Simulation summary

compound	case	theory	electron affinity χ [eV]
Hf2Se3S	sheet	PBEsol	5.11